First-principles data

## MgCd4O5 [I-4]
GW (G₀W₀@r2SCAN) results
computed band gap: 1.81 eV